Computed values

CrN (No. 87), W incorporated on the Cr sublattice, 1 of 12 replaced
functional: SG4
DOS near EF (about ±0.4 eV): 0.703 states/eV per atom

TaWMo₂ (No. 44)
functional: GGA-PBEsol
DOS near EF (about ±0.4 eV): 0.465 states/eV per atom